DFT results

crystal & symmetry & system & theory & result \\
\hline
Ga2SbS4 & P4/nnc & electrons & HSE06 with spin–orbit coupling & largest ratio of power factor to scattering time at 300 K 7.2 ×10¹⁰ W/(m K² s); largest ratio of power factor to scattering time at 600 K 8.9 ×10¹⁰ W/(m K² s); largest ratio of power factor to scattering time at 900 K 8.6 ×10¹⁰ W/(m K² s) \\
Cr$_{3}$O$_{4}$ & I4$_{1}$/amd & T/K = 300 & r²SCAN+U & third-order anharmonic force in classically sampled thermal configurations as a percent of the harmonic force 16; 4ph percentage of the scattering rate of heat-carrying modes 5; off-diagonal contribution to lattice thermal conductivity in percent 3 \\
PrKSiS$_{4}$ & P2$_{1}$ & - & r²SCAN+rVV10 and r²SCAN & elastic constant C$_{46}$ -0.9 GPa \\
Lu$_{2}$BaO$_{4}$ & Pnma & - & DFT-r2SCAN & Fröhlich coupling constant α for electrons 2.20; stabilisation energy of the electron polaron 144 meV; polaron mass for electrons 0.96 m₀; average LO phonon energy 64 meV \\
AlGaMn$_{4}$ & P-1 & - & DFT-r2SCAN & first moment of the normalized manganese partial phonon density of states 172 cm-1; first moment of the normalized gallium partial phonon density of states 153 cm-1; first moment of the normalized aluminum partial phonon density of states 265 cm-1 \\
Zn2(PO4)(OH) & P-1 & - & DFT-r2SCAN & Fröhlich coupling constant α$_{h}$ 6.9; Frohlich parameter (electron) 2.3 \\
SnCdAsP & I2$_{1}$2$_{1}$2$_{1}$ & holes & HSE06 with spin–orbit coupling & Seebeck coefficient at 300 K and a carrier concentration of 1e+18 cm⁻³ 425 uV/K; Seebeck coefficient at 300 K and a carrier concentration of 1e+19 cm⁻³ 247 uV/K; Seebeck coefficient at 300 K and a carrier concentration of 1e+20 cm⁻³ 112 uV/K; Seebeck coefficient at 300 K and a carrier concentration of 1e+21 cm⁻³ 43 uV/K \\
Ba$_{3}$SiO$_{5}$ & I4/mcm & T/K = 300 & DFT-r2SCAN & median mean free path of heat-carrying phonons 2.2 nm; median v$_{g}$ of heat-carrying phonons 2.3 km/s; median lifetime of heat-carrying phonons 1.6 ps \\